1. substitutional P on the Si site with added H near the HfSiO₄/Si(001) interface, 3.2 Å beneath the top (001) surface of Si in contact with HfSiO₄, interface 1: r2SCAN meta-GGA (remark: one site in one model; its depth differs with its charge; not checked against measurements) binding energy (positive = bound) relative to interstitial H located 7.9 Å into the Si, with the Fermi level at the Si valence band maximum 0.87 eV